Calculated properties

Crystal  System  Method  Remark  Result
Al(NMe2)3 adsorbed on Si(100)-(2×1), with one H on each dimer atom  coverage 0.85 per nm², reacted: AlC6H19N3 (with H from the surface, on Si)  ωB97M-V//r2SCAN+rVV10  not checked against measurements; counts from the monomer, though the vapour can be largely dimers; other products may be lower  energy change on reactive adsorption of the gas-phase molecule (negative if exothermic) -1.50 eV
NiAl(110) slab with one Hf atom substituted at the Al site 4.2 Å below its Al/Ni-terminated surface  -  rev-vdW-DF2  -  perpendicular height of hafnium measured from the outermost atoms of the clean surface -4.10 Å; shift of Hf from its lattice site 0.07 Å; shortest d(Hf–Ni) 2.55 Å; shortest d(Hf–Al) 2.92 Å; q_Bader(Hf) 1.30 e; greatest distance moved by a host atom 0.14 Å
amorphous Si3N4 with 4.3 NH2 and 4.3 NH per nm²  reaction N-H* + Hf(MeCp)2Me(OMe) → N-Hf(MeCp)2Me* + MeOH (Hf(MeCp)2Me(OMe) = methoxo(methyl)bis(methylcyclopentadienyl)hafnium) at a full inhibitor layer of acetylacetone (enol) (bound by Hacac + NH2* → C5H7O2* + NH3; 3.4 per nm²), less one molecule per cell,, 1.16 nm² cell, gas at 10 Pa  transition-state theory on rev-vdW-DF2//r2SCAN+rVV10  not checked against measurements; a higher saddle may lie on the way; a spectator ligand has slipped on or left its metal; its edge-sharing tetrahedra may be unusually reactive; one patch of a glass that a learned potential made; the slab has a lower form; with estimated vibrations  log10 of the net rate per site in s⁻¹ at 150 °C, ignoring competing reactions -37.2; log10 of the net rate per site in s⁻¹ at 250 °C, ignoring competing reactions -31.1; log10 of the net rate per site in s⁻¹ at 350 °C, ignoring competing reactions -26.9
gaseous trifluoroiodomethane (CF3I)  F atom (bonded to C; one of 3 alike), molecule in isolation  r2SCAN ΔSCF on r2SCAN+rVV10 geometries  -  F 1s BE (vs. E_vac, one-point calibration to experiment) 694.57 eV; F 1s BE shift (reference: F attached to H in HF vapor) 0.26 eV; F 1s XPS shift due to initial-state effects, relative to H-bound F in HF vapor 1.91 eV; F 1s BE shift due to final-state effects, referenced to F bound to H in HF vapor -1.65 eV
CH₂BrCH₂ + H channel of gas-phase C₂H₅Br dissociation  parent molecule: bromoethane  ωB97M-V//ωB97X-D3(BJ)  not checked against measurements  bond strength (BDE, 0 K) 4.21 eV
the 180° domain wall on (100) in polar orthorhombic (Pca21) Hf0.5Zr0.5O2  with the tetragonal pattern reversed and the polar layers in register, cations ordered in planes that alternate along c, at -3% biaxial strain across the polar axis  r2SCAN meta-GGA  not checked against measurements  domain wall formation energy per unit area 122.8 mJ/m²; collective domain-wall motion barrier (one step, O crossing the cation plane) 53.7 mJ/m²; change in polarisation across the wall, with O crossing the cation plane 131.4 μC cm⁻²
a-GaZnO (Ga:Zn = 1:2)  Zn atom (bonded to 4 O; 3.97 Å from the defect) at interstitial H (charge -1; as H on metal; nearest metals Zn at 1.7 Å, Zn at 1.7 Å, Zn at 2.8 Å, Ga at 2.8 Å and Zn at 3.1 Å)  LAK on r2SCAN geometries  such values missed their lab check; a learned potential made the glass; usually not the lowest form at this charge  ⁶⁷Zn quadrupolar coupling constant C_Q -22.5 MHz
wurtzite GaN with Lu on 33.3% of the cation sites  (0001) film at +1% biaxial strain, one quasi-random Ga32Lu16N48 cell, single domain  DFT-LDA  the same calculation in r2SCAN+rVV10 missed its lab check  effective piezoelectric coefficient d33,f of a clamped film along the film normal 10.13 pm/V
clean Ru(0001)  reaction [C4H9S]* + MoCl5 → Cl* + [C4H9S]MoCl4 at a full inhibitor layer of butanethiol (bound by BuSH → C4H9S* + ½ H2; 5.7 per nm²), lateral cell area: 1.57 nm²  r2SCAN+rVV10  -  d_TS(Mo–S), reacting atoms 3.02 Å; d_TS(Mo–Cl), reacting atoms 2.41 Å; d_TS(Cl–Ru), reacting atoms 3.78 Å
a-HfO₂/a-Al₂O₃ stack  Al atom (bonded to 3 O at 1.78 to 1.83 Å and 1 Hf at 3.04 Å; 1.6 Å from the defect's centre; 0.2 Å into the amorphous HfO2 from the interface) at an O vacancy (charge 0; 1.7 Å into the amorphous HfO2 from the interface) in a stack  PBEsol ΔSCF on HSE06 geometries  atoms' shifts narrowly missed their lab check; one small model of the interface; the frozen core made Al's shifts 12% off in test molecules; the band offset between the layers probably has the wrong sign  Al 2p chemical shift from the average binding energy in the bulk-like region of the amorphous Al₂O₃ in the absence of the defect -0.69 eV; initial-state contribution to the Al 2p core-level shift relative to the mean line position inside defect-free amorphous Al₂O₃ 0.18 eV; Al 2p CLS, screening part (ref. mean line inside defect-free a-Al₂O₃) -0.87 eV
amorphous In-Ga-Zn oxide (In:Ga:Zn = 1:3:2)  O atom (bonded to 2 Ga and 1 Zn at 1.83 to 1.95 Å), defect-free, quenched sample 3  r2SCAN meta-GGA  such values missed their lab check; a learned potential made the glass  ¹⁷O quadrupolar coupling constant C_Q 5.21 MHz; electric-field-gradient (EFG) asymmetry η 0.41
RuCl(CO)₃···SiH₃Cl product complex formed by gas-phase abstraction from RuCl₂(CO)₃ by SiH₃  calculated as a doublet  PW6B95-D3(BJ)//ωB97X-D3(BJ)  not checked against measurements  ΔH_298 with respect to the isolated reactants -202.7 kJ mol⁻¹